First-principles data

| formula | symmetry | method | calculated E$_g$^dir [eV] | calculated electronic band gap E$_g$ with SOC included [eV] |
|---|---|---|---|---|
| AgSTl | No. 62 | HSE06 | 1.07 | 0.98 |